Calculated properties

compound	space group	lab value	theory	result
OsSiS	Pmn2<sub>1</sub>, orthorhombic	-	DFT-r2SCAN	calculated density 9.05 g/cc; formation energy with respect to competing phases 87 meV atom⁻¹; E<sub>coh</sub> per atom 5.67 eV/atom
Ni<sub>3</sub>LaSrAs<sub>3</sub>O	P4/nmm, tetragonal	-	DFT-PBEsol	calculated density 6.97 g/cc; DOS at E<sub>F</sub> 0.47 per eV per atom
KHS	R3m, rhombohedral	KHS (R-3m): density = 1.68 g/cm³	r2SCAN+rVV10	calculated density 1.78 g/cc; formation energy with respect to competing phases -170 meV atom⁻¹; E<sub>coh</sub> per atom 3.03 eV/atom
Al<sub>2</sub>RhCo	Fm-3m, cubic	-	DFT-r2SCAN	calculated density 7.19 g/cc; formation energy with respect to competing phases 18 meV atom⁻¹; E<sub>coh</sub> per atom 5.17 eV/atom; DOS at E<sub>F</sub> 0.24 per eV per atom
TlCl	I41/amd	TlCl (Pm-3m): cohesive energy = 2.6 eV per atom; TlCl (cubic, Pm-3m): density = 7 g/cm³ (293 K)	r2SCAN+rVV10	calculated density 6.70 g/cc; formation energy with respect to competing phases 21 meV atom⁻¹; E<sub>coh</sub> per atom 3.03 eV/atom
ZrNbTe2	P-6m2	-	r2SCAN+rVV10	calculated density 8.04 g/cc; formation energy with respect to competing phases 191 meV atom⁻¹; E<sub>coh</sub> per atom 5.06 eV/atom; DOS at E<sub>F</sub> 0.71 per eV per atom
PtBaSb	P-6m2, hexagonal	-	r2SCAN+rVV10	calculated density 8.57 g/cc; formation energy with respect to competing phases -54 meV atom⁻¹; E<sub>coh</sub> per atom 4.79 eV/atom; DOS at E<sub>F</sub> 0.60 per eV per atom
TeO<sub>2</sub>	Fdd2, orthorhombic	TeO2 (P41212): density = 5.9 g/cm³, cohesive energy = 3.57 eV per atom (heats of formation)	r2SCAN+rVV10	calculated density 5.74 g/cc; E<sub>coh</sub> per atom 3.83 eV/atom
TaLiOF<sub>4</sub>	I-4, tetragonal	-	DFT-r2SCAN	calculated density 4.98 g/cc; E<sub>coh</sub> per atom 5.65 eV/atom
InMg<sub>2</sub>B<sub>2</sub>	P6<sub>3</sub>/mmc, hexagonal	-	DFT-r2SCAN	calculated density 4.25 g/cc; formation energy with respect to competing phases 29 meV atom⁻¹; E<sub>coh</sub> per atom 3.78 eV/atom; DOS at E<sub>F</sub> 0.20 per eV per atom
AlReSi	I4mm, tetragonal	-	r2SCAN+rVV10	calculated density 9.98 g/cc; E<sub>coh</sub> per atom 5.97 eV/atom
cotunnite-type SnCl2	Pnma	density = 3.95 g/cm³ (orthorhombic, 298 K)	optB86b-vdW	calculated density 4.06 g/cc; formation energy with respect to competing phases -295 meV atom⁻¹
BiPdSr	P6<sub>3</sub>/mmc, hexagonal	-	DFT-r2SCAN	calculated density 7.72 g/cc; formation energy with respect to competing phases 24 meV atom⁻¹; E<sub>coh</sub> per atom 3.53 eV/atom; DOS at E<sub>F</sub> 0.89 per eV per atom
AuNa<sub>2</sub>As	Cmcm, orthorhombic	-	r2SCAN+rVV10	calculated density 6.01 g/cc; formation energy with respect to competing phases -80 meV atom⁻¹; E<sub>coh</sub> per atom 2.84 eV/atom
GeICl	P3m1, trigonal	-	r2SCAN+rVV10	calculated density 4.32 g/cc; formation energy with respect to competing phases 55 meV atom⁻¹; E<sub>coh</sub> per atom 2.86 eV/atom
Zn<sub>7</sub>Ni<sub>5</sub>	Pmmm, orthorhombic	-	DFT-r2SCAN	calculated density 8.72 g/cc; formation energy with respect to competing phases 33 meV atom⁻¹; E<sub>coh</sub> per atom 3.00 eV/atom; DOS at E<sub>F</sub> 0.49 per eV per atom